PET-MAD-S 1.6 (machine-learned potential) predicts that Sr$_{3}$Mo$_{2}$O$_{9}$ (space group R$\bar{3}$c, #167) has an elastic stiffness constant C$_{11}$ of 169.7 GPa, an elastic stiffness constant C$_{12}$ of 66.61 GPa, an elastic stiffness constant C$_{13}$ of 30.47 GPa, an elastic stiffness constant C$_{33}$ of 150.0 GPa and an elastic stiffness constant C$_{44}$ of -19.52 GPa.

EAM (force field) gives AgCu$_{2}$Al (space group P3m1, #156) an elastic stiffness constant C$_{11}$ of 136.5 GPa, an elastic stiffness constant C$_{12}$ of 90.68 GPa, an elastic stiffness constant C$_{13}$ of 67.30 GPa, an elastic stiffness constant C$_{33}$ of 127.1 GPa and an elastic stiffness constant C$_{44}$ of 4.00 GPa.

MACE-MPA-0+D3(BJ) (machine-learned potential) gives K$_{2}$ZnH$_{2}$Br$_{2}$ (space group P4/mmm, #123) an elastic stiffness constant C$_{11}$ of 47.88 GPa, an elastic stiffness constant C$_{12}$ of 30.61 GPa, an elastic stiffness constant C$_{13}$ of 6.58 GPa, an elastic stiffness constant C$_{33}$ of 32.61 GPa and an elastic stiffness constant C$_{44}$ of -7.82 GPa.

r²SCAN gives Ni$_{3}$Ga (space group Fm$\bar{3}$m, #225) (remark: doubtful: the cell is unstable against strain in DFT) an elastic stiffness constant C$_{11}$ of 177.7 GPa, an elastic stiffness constant C$_{12}$ of 216.9 GPa and an elastic stiffness constant C$_{44}$ of 142.4 GPa.

MACE-MPA-0 (machine-learned potential) predicts that AuCrC$_{2}$O$_{6}$ (space group R$\bar{3}$, #148) (remark: doubtful: it relaxed to a cell whose proportions differ from the given one's by over 8%) has an elastic stiffness constant C$_{11}$ of 168.4 GPa, an elastic stiffness constant C$_{12}$ of 69.79 GPa, an elastic stiffness constant C$_{13}$ of 71.90 GPa, an elastic stiffness constant C$_{33}$ of 99.02 GPa and an elastic stiffness constant C$_{44}$ of -5.73 GPa.

MACE-MPA-0 (machine-learned potential) predicts that AuLiGa$_{2}$ (space group Fm$\bar{3}$m, #225) has an elastic stiffness constant C$_{11}$ of 55.59 GPa, an elastic stiffness constant C$_{12}$ of 61.79 GPa and an elastic stiffness constant C$_{44}$ of 26.29 GPa.

PET-OMat-S (machine-learned potential) predicts that Hf$_{4}$CSb$_{4}$ (space group I4/mmm, #139) has an elastic stiffness constant C$_{11}$ of 82.14 GPa, an elastic stiffness constant C$_{12}$ of 47.12 GPa, an elastic stiffness constant C$_{13}$ of 52.04 GPa, an elastic stiffness constant C$_{33}$ of 114.8 GPa and an elastic stiffness constant C$_{44}$ of -6.37 GPa.

LDA gives MgHfO$_{3}$ (space group P4mm, #99) (remark: doubtful: the cell is unstable against strain in DFT) an elastic stiffness constant C$_{11}$ of 251.3 GPa, an elastic stiffness constant C$_{12}$ of 28.31 GPa, an elastic stiffness constant C$_{13}$ of 112.0 GPa, an elastic stiffness constant C$_{33}$ of 179.9 GPa and an elastic stiffness constant C$_{44}$ of -95.26 GPa.

CHGNet 0.3.0 (machine-learned potential) gives body-centered cubic Ag an elastic stiffness constant C$_{11}$ of 63.71 GPa, an elastic stiffness constant C$_{12}$ of 88.10 GPa and an elastic stiffness constant C$_{44}$ of 29.60 GPa.

SevenNet-0 (machine-learned potential) predicts that Sb (space group Fm$\bar{3}$m, #225) has an elastic stiffness constant C$_{11}$ of 46.73 GPa, an elastic stiffness constant C$_{12}$ of 54.91 GPa and an elastic stiffness constant C$_{44}$ of 5.05 GPa.

MACE-MPA-0 (machine-learned potential) predicts that AgAu$_{2}$Sn (space group F$\bar{4}$3m, #216) has an elastic stiffness constant C$_{11}$ of 70.12 GPa, an elastic stiffness constant C$_{12}$ of 89.00 GPa and an elastic stiffness constant C$_{44}$ of 20.63 GPa.

MACE-MPA-0 (machine-learned potential) gives Sc$_{2}$BN$_{3}$ (space group P$\bar{3}$m1, #164) (remark: doubtful: the cell is unstable against strain in DFT) an elastic stiffness constant C$_{11}$ of 256.1 GPa, an elastic stiffness constant C$_{12}$ of 288.4 GPa, an elastic stiffness constant C$_{13}$ of 109.5 GPa, an elastic stiffness constant C$_{33}$ of 483.9 GPa and an elastic stiffness constant C$_{44}$ of 85.29 GPa.